alpha-Al2O3 in R-3c, C on O's site next to Mg on Al's site, charge -1, spin 1, about C1 symmetry, nucleus: O with 4 Al at 1.85 to 2.00 Å, 2.66 Å from the atom with the most spin | HSE06 | ¹⁷O A-tensor eigenvalue of smallest magnitude: -6.35 MHz | intermediate-magnitude principal value of the ¹⁷O hyperfine tensor: -6.56 MHz | largest-magnitude principal value of the ¹⁷O hyperfine tensor: -17.3 MHz | core contribution to the ¹⁷O Fermi contact term: 2.67 MHz
HfO₂ (hafnium dioxide) in Pca2₁, no. 29, pair made of a substitutional F impurity at the O site and a substitutional Si impurity at the Hf site (F_O–Si_Hf), charge 0, spin 1/2, on the O site with 3 Hf at a mean 2.10 Å, about C1 symmetry, nucleus: O with 3 Hf at 2.06 to 2.11 Å, 3.0 Å from the atom with the most spin | HSE06 (remark: this charge is never the stable one; the electron may be partly the host's own) | ¹⁷O A-tensor eigenvalue of smallest magnitude: -25.4 MHz | intermediate-magnitude principal value of the ¹⁷O hyperfine tensor: -25.5 MHz | largest-magnitude principal value of the ¹⁷O hyperfine tensor: -36.6 MHz | core contribution to the ¹⁷O Fermi contact term: 2.36 MHz